| Compound | Space group | System | Theory | Remark | Result | measured |
|---|---|---|---|---|---|---|
| Hg$_{2}$CdMgSe$_{4}$ | P3m1, No. 156 | -3% biaxial strain in the (0001) plane | PBEsol | - | E(ε) − E(0) 13.12 meV per atom; average in-plane stress (σ$_{xx}$ + σ$_{yy}$)/2 (tensile > 0) -2.441 GPa | - |
| Y$_{2}$LaCaTe$_{4}$ | Imma, No. 74 | Imma order with 62% unlike pairs | PET-OMat-S (machine-learned potential) | - | polycrystalline transverse sound velocity 1.934 km/s; θ$_{D}$ from the mean sound velocity 204.5 K | - |
| chalcopyrite copper aluminum diselenide | - | +3% biaxial strain in the (100) plane | optB86b-vdW+U | - | hole conductivity effective mass (directional harmonic mean) 0.367 m_0 | - |
| TiCo6Al6 | Immm | +2% biaxial strain in the (001) plane, other dimensions held | PBEsol | - | electronic DOS in a window of about ±0.4 eV centered on the Fermi energy 1.095 states/eV per atom; spin polarization near E$_{F}$ -36.69 %; largest local magnetic moment (spin contribution) 0.772 μ_B; E(ε) − E(0) 10.98 meV per atom; average in-plane stress (σ$_{xx}$ + σ$_{yy}$)/2 (tensile > 0) 6.723 GPa | - |
| BeGa2SiN4 | I-42m | - | LDA | - | CBM effective mass 0.41 m_0 | - |
| PtNi$_{2}$IrSc$_{2}$ | C2/c, No. 15 | +1.12% shear strain between [001] and [010] | vdW-DF-C09 | - | electronic DOS in a window of about ±0.4 eV centered on the Fermi energy 0.866 states/eV per atom | - |
| CdGeCl$_{6}$ | R-3, No. 148 | on the lattice of CdSnCl6 | GLLB-SC | - | CBM effective mass 0.58 m_0 | - |
| Fe$_{3}$TiHfSb$_{2}$ | Cm, No. 8 | Cm order | HSE06 | - | total-energy difference E − E(ordered R3m) 12.48 meV per atom | - |
| Cu$_{7}$Si$_{2}$ | P-3m1, No. 164 | - | r²SCAN | - | E$_{f}$ -0.02 eV/atom | - |
| VMnCoPd | Pmmm | - | PBEsol | doubtful | incompressibility 172 GPa | - |
| Cu$_{4}$W$_{3}$NbTi$_{4}$ | P-1, No. 2 | - | HSE12s | - | calculated electronic band gap 0.00 eV | - |
| Pt$_{2}$WS$_{3}$Se$_{3}$ | Cm, No. 8 | - | r2SCAN+rVV10 | - | electronic DOS in a window of about ±0.2 eV centered on the Fermi energy 0.380 states/eV per atom | - |
| Na$_{2}$CsAs | R-3m, No. 166 | - | HSE06 | - | calculated direct gap E$_{g}$,dir 0.643 eV; total energy with respect to the Pmmn structure 24.35 meV per atom | - |
| OsHBr$_{2}$Cl$_{4}$ | C2/m, No. 12 | -3% biaxial strain in the (100) plane | TASK | - | largest local magnetic moment (spin contribution) 2.041 μ_B | - |
| Ni$_{8}$Y$_{2}$SiGe | Immm, No. 71 | -1% biaxial strain in the (001) plane | PBEsol | - | volume 13.2 Å³/atom | - |
| In$_{3}$Ag$_{8}$ | C2/m, No. 12 | +3.6% shear strain between [100] and [010] | PBEsol | - | electronic DOS in a window of about ±0.4 eV centered on the Fermi energy 0.272 states/eV per atom; E(ε) − E(0) 4.001 meV per atom; shear stress 1.877 GPa | - |
| ScAuPb5 | P4/mmm | - | HSE06 | - | calculated electronic band gap 0.00 eV | - |
| In3Te4 | C2/m | - | PET-OMat-S (machine-learned potential) | - | incompressibility 23 GPa | - |
| K2AlGaS4 | C2 | on the lattice of Rb2AlGaS4 | r²SCAN | doubtful: this method may have relaxed the cell to another structure than the given one | CBM effective mass 0.41 m_0 | - |
| Y$_{3}$LaSi$_{4}$ | Pm, No. 6 | Amm2 order with 39% unlike pairs | r²SCAN | - | lattice parameter a 4.420 Å; length of lattice vector b 6.454 Å; c 6.762 Å; mass per unit volume 4.717 g/cc; average nearest-neighbor distance 2.744 Å | - |
| TaGe2 | Pnma | +1% uniaxial strain along [100] | r²SCAN | - | calculated electronic band gap 0.00 eV | unstrained TaGe2 (C40, P6222): band gap 0 eV (a metal, no gap) |
| Ti2PtS6 | C2/m | at 6 GPa | rVV10 | - | volume 18.1 Å³/atom | - |
| Ga$_{2}$B$_{4}$As$_{3}$Sb$_{3}$ | P3m1, No. 156 | - | PBEsol | - | θ$_{D}$ from the mean sound velocity 424.5 K | - |
| monoclinic Pb2CoWO6 | C2/m, No. 12 | - | CHGNet 0.3.0 (machine-learned potential) | - | volume 13.3 Å³/atom | - |